Q: What does DFT (r2SCAN) give for KMn<sub>2</sub>H<sub>7</sub> [Cmmm, No. 65]?
A: The density of states within about 0.2 eV of the Fermi energy is 0.151 states/eV per atom and the spin polarization near the Fermi level is -20.61 %.

Q: What does DFT-PBEsol give for TaRuCu<sub>2</sub> [Pmmn, No. 59]?
A: The density of states within about 0.2 eV of the Fermi energy is 0.650 states/eV per atom.

Task: estimate the r2SCAN+rVV10 result for In<sub>3</sub>NbP<sub>2</sub>Cl<sub>2</sub> [Fmm2, No. 42].
Answer: density of states within about 0.2 eV of the Fermi energy 0.098 states/eV per atom

Q: What does DFT (r2SCAN) give for MnFe<sub>5</sub>In<sub>4</sub> [P4/mmm, No. 123]?
A: The density of states within about 0.2 eV of the Fermi energy is 0.852 states/eV per atom, the spin polarization near the Fermi level is -33.18 % and the highest spin magnetic moment among all atomic sites is 2.558 μ_B.

Q: What does DFT-PBEsol give for Co4Ni3Cu [P2/m] (on the lattice of Co4Ni3Ag)?
A: The density of states within about 0.2 eV of the Fermi energy is 1.136 states/eV per atom, the spin polarization near the Fermi level is -71.98 % and the highest spin magnetic moment among all atomic sites is 1.745 μ_B.

Q: What does BEEF-vdW give for Cu<sub>3</sub>AgIn<sub>5</sub> [I-4m2, No. 119] (+3% [001]/[100] shear strain)?
A: The density of states within about 0.2 eV of the Fermi energy is 0.326 states/eV per atom.

Task: estimate the rMS-RPBEl result for InZrN<sub>2</sub> [P4/mmm, No. 123] (in the YZrN<sub>2</sub> lattice).
Answer: density of states within about 0.2 eV of the Fermi energy 0.292 states/eV per atom and mean Fermi velocity ⟨v<sub>F</sub>⟩ 7.837 10⁵ m/s

Q: What does DFT-PBEsol give for HfWCN [P3m1]?
A: The density of states within about 0.2 eV of the Fermi energy is 0.329 states/eV per atom.

Q: What does DFT-PBEsol give for AgCu [P4/mmm, No. 123]?
A: The density of states within about 0.2 eV of the Fermi energy is 0.284 states/eV per atom.

Q: What does DFT (LDA) give for Al3Mo2Cu [P4/mmm]?
A: The density of states within about 0.2 eV of the Fermi energy is 0.534 states/eV per atom.

Task: estimate the DFT (r2SCAN) result for Cu3Au-type Mn<sub>3</sub>Ge (+1.6% biaxial (111) strain at constant perpendicular cell length) (remark: doubtful).
Answer: density of states within about 0.2 eV of the Fermi energy 0.747 states/eV per atom and spin polarization near the Fermi level -25.37 %

Q: What does DFT (r2SCAN) give for rock-salt TaC [Fm-3m]?
A: The density of states within about 0.2 eV of the Fermi energy is 0.301 states/eV per atom, the mean Fermi velocity ⟨v<sub>F</sub>⟩ is 9.940 10⁵ m/s, the G<sub>H</sub> is 231.5 GPa, the VRH Young's modulus is 566.4 GPa, the C<sub>11</sub> is 745.5 GPa and the C<sub>12</sub> is 138.8 GPa.
Experiment gives it a shear modulus of 220 GPa (B1, 300 K), a Young's modulus of 560 GPa, a C11 of 595 GPa (B1, single crystal, ultrasonics) and a C12 of 150 GPa (B1, single crystal, neutron data).

Q: What does r2SCAN+SOC give for Ti<sub>4</sub>AlSiC<sub>2</sub> [P-6m2, No. 187]?
A: The density of states within about 0.2 eV of the Fermi energy is 0.372 states/eV per atom.

Task: estimate the DFT-PBEsol result for CoVO<sub>4</sub> [Cmmm, No. 65] (+2% biaxial (100) strain at constant perpendicular cell length).
Answer: density of states within about 0.2 eV of the Fermi energy 0.551 states/eV per atom, energy relative to the unstrained structure 13.90 meV per atom and direction-averaged in-plane stress σ<sub>ip</sub> (positive for tension) 12.13 GPa

Q: What does hybrid DFT (HSE06) give for ordered Ta<sub>0.75</sub>Nb<sub>0.25</sub>C [Fmm2, No. 42]?
A: The density of states within about 0.2 eV of the Fermi energy is 0.649 states/eV per atom.

Task: estimate the DFT-PBEsol result for MnVB<sub>6</sub> [Cm, No. 8].
Answer: density of states within about 0.2 eV of the Fermi energy 0.299 states/eV per atom, spin polarization near the Fermi level 0.28 % and highest spin magnetic moment among all atomic sites 0.720 μ_B

Q: What does DFT (r2SCAN) give for GeSnS<sub>2</sub>Te<sub>2</sub> [P-3m1, No. 164] (in the HfSnS<sub>2</sub>Te<sub>2</sub> lattice)?
A: The density of states within about 0.2 eV of the Fermi energy is 0.314 states/eV per atom.

Q: What does DFT (r2SCAN) give for RhCo<sub>6</sub>Pt [P-6m2, No. 187]?
A: The density of states within about 0.2 eV of the Fermi energy is 0.744 states/eV per atom, the spin polarization near the Fermi level is -60.58 % and the highest spin magnetic moment among all atomic sites is 1.976 μ_B.

Task: estimate the OFR2 result for Ta<sub>3</sub>Zn [Pm-3n, No. 223] (in the Ta<sub>3</sub>Au lattice) (remark: doubtful).
Answer: density of states within about 0.2 eV of the Fermi energy 1.343 states/eV per atom

Q: What does DFT-PBEsol give for Ce<sub>4</sub>Pt<sub>3</sub>GeIn<sub>2</sub> [Amm2, No. 38] (remark: doubtful: the average over energy may be far from the value at the Fermi level itself, and can even change the other way)?
A: The density of states within about 0.2 eV of the Fermi energy is 1.902 states/eV per atom.

Task: estimate the DFT-PBEsol result for Ga<sub>4</sub>AsBi<sub>3</sub> [R3m, No. 160].
Answer: density of states within about 0.2 eV of the Fermi energy 0.112 states/eV per atom

Q: What does vdW-DF-cx give for MoRu5 [Cmmm]?
A: The density of states within about 0.2 eV of the Fermi energy is 1.113 states/eV per atom.

Q: What does DFT (r2SCAN) give for LaTa2Ge2 [I4/mmm] (-1.5% biaxial strain in the (100) plane)?
A: The density of states within about 0.2 eV of the Fermi energy is 0.297 states/eV per atom, the energy relative to the unstrained structure is 4.248 meV per atom and the direction-averaged in-plane stress σ<sub>ip</sub> (positive for tension) is -2.070 GPa.

Q: What does optPBE-vdW give for Cr3Re4 [I4/mmm] (on the lattice of Cr3Mn4)?
A: The density of states within about 0.2 eV of the Fermi energy is 0.863 states/eV per atom.

Task: estimate the BEEF-vdW result for Zr<sub>2</sub>HgAl [Amm2, No. 38].
Answer: density of states within about 0.2 eV of the Fermi energy 0.987 states/eV per atom, mean Fermi velocity ⟨v<sub>F</sub>⟩ 3.065 10⁵ m/s and ΔE relative to P4/mmm 83.17 meV per atom

Task: estimate the DFT-PBEsol result for TlGeTe<sub>3</sub> [P2<sub>1</sub>/m, No. 11] (remark: doubtful: the cell's symmetry or starting geometry may have kept it from a lower structure).
Answer: density of states within about 0.2 eV of the Fermi energy 0.438 states/eV per atom

Q: What does DFT (LDA) give for PbRhF<sub>6</sub> [R-3, No. 148]?
A: The density of states within about 0.2 eV of the Fermi energy is 0.845 states/eV per atom, the spin polarization near the Fermi level is -70.85 % and the highest spin magnetic moment among all atomic sites is 0.576 μ_B.

Task: estimate the hybrid DFT (HSE06) result for Ag<sub>2</sub>CuAl<sub>4</sub> [R3m, No. 160] (remark: doubtful).
Answer: density of states within about 0.2 eV of the Fermi energy 0.246 states/eV per atom

Task: estimate the hybrid DFT (HSE06) result for hexagonal C40 titanium disilicide (uniaxial strain ∥ [1-100]: +1.5%).
Answer: density of states within about 0.2 eV of the Fermi energy 0.311 states/eV per atom, energy relative to the unstrained structure 3.055 meV per atom and uniaxial normal stress (compression negative) 4.719 GPa

Q: What does DFT (r2SCAN) give for Sb [Im-3m] (at 2 GPa)?
A: The density of states within about 0.2 eV of the Fermi energy is 0.576 states/eV per atom and the mean Fermi velocity ⟨v<sub>F</sub>⟩ is 15.16 10⁵ m/s.

Q: What does HISS give for Fe<sub>3</sub>Sn [P6<sub>3</sub>/mmc, No. 194] (uniaxial strain ∥ [1-100]: +1%, transverse dimensions constant)?
A: The density of states within about 0.2 eV of the Fermi energy is 0.265 states/eV per atom and the spin polarization near the Fermi level is -16.04 %.

Task: estimate the DFT-PBEsol result for Nb<sub>2</sub>Ag [Fmmm, No. 69] (in the Mo<sub>2</sub>Ag lattice).
Answer: density of states within about 0.2 eV of the Fermi energy 0.570 states/eV per atom and mean Fermi velocity ⟨v<sub>F</sub>⟩ 5.345 10⁵ m/s